With one-shot HSE06 on r²SCAN+rVV10 orbitals and geometries, we obtain for a slab model of the orthorhombic Pca21 Hf0.5Zr0.5O2 (101) surface (free-standing, 8 cation layers) (polar axis along c, alternating Hf/Zr layers, 3 OH⁻ added to the positive face and 3 H⁺ to the negative face per 1×2 cell (74 Å²)) (remark: not checked against measurements; includes the effect of the field from its faces' net charge) a surface excess energy per unit area relative to the parent crystal and gaseous H2O at 0 K, averaged over both sides of 1.137 J m⁻², a ΔE vs. bulk m-phase (P21/c) and free H2O at 0 K of 392.5 meV per cation and an E_ads per charge pair put on the faces of the bare film by taking up H2O (negative if favourable) of -2.041 eV.

Calculations on an unsupported (100) nanosheet comprising 4 cationic layers of c-HfO2 (Fm-3m) (unpassivated) with r²SCAN on r²SCAN+rVV10 geometries (remark: not checked against measurements; the film left that phase as it relaxed, and what it became depends on the search) yield a surface excess energy per unit area relative to the parent crystal, averaged over both sides of 1.161 J m⁻², an energy with respect to the bulk monoclinic (P21/c) phase of 693.4 meV per cation and an unsigned vacuum potential jump ΔV_vac between opposite faces of 0.00 eV.

With one-shot HSE06 on r²SCAN+rVV10 orbitals and geometries, we obtain for a free-standing (001) slab of tetragonal (P42/nmc) ZrO2 with 8 cation layers (bare slab, lateral cell dimensions optimized, areas based on the original cut, indices in the 3.6 × 3.6 × 5.2 Å basis) (remark: not checked against measurements; the film left that phase as it relaxed, and what it became depends on the search) a surface excess energy per unit area relative to the parent crystal, averaged over both sides of 0.878 J m⁻² and an energy with respect to the bulk monoclinic (P21/c) phase of 273.6 meV per cation.